{"formula": "Pd2MnO6", "sg": "P-31m, no. 162", "case": "2D sheet, 2 layers thick", "xc": "r2SCAN+rVV10", "net spin moment [μ_B/atom]": 0.3}
{"formula": "MoLa2O6", "sg": "I41/acd, no. 142", "case": "Mo-site Cu, substituted fraction x = 1/4", "xc": "r2SCAN+rVV10", "total magnetic moment per cell [μ_B]": 5, "largest on-site spin moment [μ_B]": 1.051}
{"formula": "AlTiN", "sg": "I-4m2, no. 119", "xc": "LDA", "DOS within ~0.4 eV of E_F [states/eV per atom]": 0.597}
{"formula": "tetragonal perovskite SrCsCl3", "case": "(100)-oriented surface, film thickness 15.5 Å", "xc": "MS1", "surface formation energy [J/m^2]": 0.2}